tetragonal ordered Fe3Ga0.5Al0.5 [P4/mmm, #123] was studied in SevenNet-0 (machine-learned potential), where its volume equals 12 Å³/atom.